First-principles data

In experiments on Al2TiO5 (Cmcm), the thermal conductivity is 2 W/(m K). Within hybrid DFT (HSE06), β-aluminum titanate [Cmcm, no. 63] is found to have a BTE-calculated LTC along the b axis at 300 K using HSE06 of 12.59 W/(m·K), a lattice part of the thermal conductivity parallel to c at 300 K (Boltzmann transport theory, HSE06 hybrid DFT) of 11.34 W/(m·K), a phonon mean-free-path at a normalised accumulated thermal conductivity of 0.5 at 300 K (Peierls–Boltzmann equation, HSE06) of 99.4 nm, a directionally averaged lattice thermal conductivity κL of the isotopically pure crystal at 300 K from the HSE06 phonon BTE of 11.46 W/(m·K), a τ_4ph⁻¹/τ_tot⁻¹ for heat-carrying phonons at T = 300 K (HSE06, Boltzmann equation) of 9.7 % and a lattice thermal conductivity (LTC) along the highest-LTC direction, HSE06-BTE, 300 K of 12.59 W/(m·K).